Calculated properties

Within rev-vdW-DF2, Ir(acac)(CO)2 adsorbed on Ir(211) precovered with 6.6 CH3 per nm² (1.82 nm² cell, acac: acetylacetonate) is found to have a longest Ir–C bond in the adsorbed species of 2.04 angstrom.